r²SCAN predicts that monoclinic CuHg<sub>2</sub>InTe<sub>4</sub> (space group Cm) (+3.6% (010) biaxial strain, out-of-plane dimension fixed) has an elastic strain energy of 24.13 meV/atom and a mean in-plane stress (negative in compression) of 3.010 GPa.
vdW-DF3-opt2 predicts that cubic MgS<sub>2</sub> (space group Pa-3) (-2% biaxial strain parallel to (001)) has an elastic strain energy of 6.832 meV/atom and a mean in-plane stress (negative in compression) of -3.003 GPa.
PET-OMAD-S (machine-learned potential) predicts that 2H-silicon carbide (space group P6<sub>3</sub>mc) (strained +6.75% in shear between [11-20] and [1-100]) has an elastic strain energy of 27.21 meV/atom and a shear stress σ<sub>s</sub> of 12.40 GPa.
CHGNet 0.3.0 (machine-learned potential) gives rock-salt ZrC (space group Fm-3m) (-1% uniaxial strain along [111]) an elastic strain energy of 1.237 meV/atom and a tension-positive uniaxial stress of -2.757 GPa.
HSE gives tetragonal AgCuGeTe<sub>4</sub>Zn (space group I-4) (+1.5% biaxial strain parallel to (001)) an elastic strain energy of 2.264 meV/atom and a mean in-plane stress (negative in compression) of 0.827 GPa.
r²SCAN predicts that trigonal AlBP<sub>2</sub> (space group P3m1) (+1.5% [1-100] uniaxial strain) has an elastic strain energy of 2.061 meV/atom and a tension-positive uniaxial stress of 2.781 GPa.
GGA-PBEsol gives rhombohedral C<sub>2</sub>GeSi (space group R3m) (-1% [0001] uniaxial strain) an elastic strain energy of 1.709 meV/atom and a tension-positive uniaxial stress of -4.685 GPa.
DFT-LDA predicts that normal spinel magnesium aluminate (+2.4% [111] uniaxial strain) has an elastic strain energy of 5.984 meV/atom and a tension-positive uniaxial stress of 8.561 GPa.
GGA-PBEsol gives monoclinic Ga<sub>2</sub>In<sub>3</sub>N<sub>8</sub>Sc<sub>3</sub> (space group P2/m) (-1.2% biaxial strain parallel to (010)) an elastic strain energy of 4.177 meV/atom and a mean in-plane stress (negative in compression) of -5.004 GPa.
rVV10 gives orthorhombic mercury selenide (HgSe) (space group Pnma) (-2.25% biaxial strain parallel to (100)) an elastic strain energy of 4.780 meV/atom and a mean in-plane stress (negative in compression) of -1.142 GPa.
r²SCAN gives tetragonal YNbO4 (space group I41/a) (+2.4% biaxial strain in the (001) plane, other dimensions held) an elastic strain energy of 16.11 meV/atom and a mean in-plane stress (negative in compression) of 8.135 GPa.
r²SCAN gives monoclinic CdHg<sub>2</sub>S<sub>5</sub>SeZn<sub>3</sub> (space group Cm) (+3.6% biaxial strain parallel to (001)) an elastic strain energy of 20.26 meV/atom and a mean in-plane stress (negative in compression) of 3.837 GPa.
HSE12 gives Heusler Co<sub>2</sub>GaMn (space group Fm-3m) (+1.6% [110] uniaxial strain) (remark: doubtful) an elastic strain energy of 1.466 meV/atom and a tension-positive uniaxial stress of 2.461 GPa.
MACE-MPA-0 (machine-learned potential) gives NiCoO2 (space group R-3m) (+1.2% biaxial strain in the (0001) plane) an elastic strain energy of 1.993 meV/atom and a mean in-plane stress (negative in compression) of 2.370 GPa.
r²SCAN gives tetragonal BrCl<sub>4</sub>IRb<sub>2</sub>Se (space group I4mm) (+1.2% biaxial strain parallel to (110)) an elastic strain energy of 0.616 meV/atom and a mean in-plane stress (negative in compression) of 0.248 GPa.
GGA-PBEsol gives trigonal cesium bismuth bromide (Cs<sub>3</sub>Bi<sub>2</sub>Br<sub>9</sub>) (space group P-3m1) (-3% biaxial strain parallel to (0001)) an elastic strain energy of 5.172 meV/atom and a mean in-plane stress (negative in compression) of -0.794 GPa.
GGA-PBEsol gives BaIn2TeSe3 (space group C2) (-1% biaxial strain in the (100) plane) an elastic strain energy of 0.990 meV/atom and a mean in-plane stress (negative in compression) of -0.506 GPa.
r²SCAN+D3(BJ) predicts that triclinic ClCsHORb (space group P1) (-0.75% biaxial strain parallel to (001)) has an elastic strain energy of 0.383 meV/atom and a mean in-plane stress (negative in compression) of -0.283 GPa.
PET-OMat-S (machine-learned potential) predicts that cubic Ba<sub>2</sub>IrNiO<sub>6</sub> (space group Fm-3m) (+1% biaxial strain parallel to (001)) has an elastic strain energy of 1.788 meV/atom and a mean in-plane stress (negative in compression) of 2.017 GPa.
rVV10 predicts that HfSe3 (space group P21/m) (+1.5% uniaxial strain along [010], other dimensions held) has an elastic strain energy of 2.039 meV/atom and a tension-positive uniaxial stress of 1.780 GPa.
PET-OMat-S (machine-learned potential) predicts that cubic aluminum nitride (AlN) (space group F-43m) (-0.75% [111] uniaxial strain) has an elastic strain energy of 0.795 meV/atom and a tension-positive uniaxial stress of -3.123 GPa.
CHGNet 0.3.0 (machine-learned potential) predicts that monoclinic Cl<sub>5</sub>F<sub>3</sub>Pd<sub>2</sub> (space group Cm) (-3.6% biaxial strain parallel to (001)) has an elastic strain energy of 3.357 meV/atom and a mean in-plane stress (negative in compression) of -0.700 GPa.
PET-MAD-S 1.6 (machine-learned potential) predicts that 4H-Ge (space group P63/mmc) (+2.4% biaxial strain in the (11-20) plane) has an elastic strain energy of 10.17 meV/atom and a mean in-plane stress (negative in compression) of 2.896 GPa.
r²SCAN gives Mg2SSe (space group P-4m2) (-2.4% uniaxial strain along [001]) an elastic strain energy of 1.237 meV/atom and a tension-positive uniaxial stress of -0.636 GPa.
SevenNet-l3i5 (machine-learned potential) gives rhombohedral AlIn<sub>3</sub>N<sub>5</sub>Sc (space group R3m) (+2% [1-100] uniaxial strain) an elastic strain energy of 2.688 meV/atom and a tension-positive uniaxial stress of 2.959 GPa.
PET-OMAD-S (machine-learned potential) predicts that cubic Cu<sub>2</sub>LaMg (space group Fm-3m) (+2.4% biaxial strain parallel to (111)) has an elastic strain energy of 2.679 meV/atom and a mean in-plane stress (negative in compression) of 1.403 GPa.
GGA-PBEsol gives alpha-vanadium pentoxide (+3% biaxial strain parallel to (100)) an elastic strain energy of 6.556 meV/atom and a mean in-plane stress (negative in compression) of 2.517 GPa.
r²SCAN-L gives orthorhombic AlBNP (space group Pmm2) (-2% biaxial strain parallel to (010)) (remark: doubtful) an elastic strain energy of 6.929 meV/atom.
MACE-MPA-0 (machine-learned potential) predicts that tetragonal O<sub>4</sub>SiSn (space group I-4) (+4.5% (001) biaxial strain, out-of-plane dimension fixed) has an elastic strain energy of 11.95 meV/atom and a mean in-plane stress (negative in compression) of 2.320 GPa.
LAK predicts that cubic gallium niobate (GaNbO<sub>4</sub>) (space group F-43m) (+0.75% [110] uniaxial strain) has an elastic strain energy of 0.249 meV/atom and a tension-positive uniaxial stress of 0.449 GPa.
DFT-LDA predicts that tetragonal lead(IV) sulfide (PbS<sub>2</sub>) (space group I4/mcm) (+3.6% [100] uniaxial strain) has an elastic strain energy of 3.898 meV/atom and a tension-positive uniaxial stress of 1.611 GPa.
r²SCAN predicts that rhombohedral MgO<sub>8</sub>S<sub>2</sub>Sr (space group R-3) (+3% biaxial strain parallel to (0001)) has an elastic strain energy of 8.299 meV/atom and a mean in-plane stress (negative in compression) of 3.618 GPa.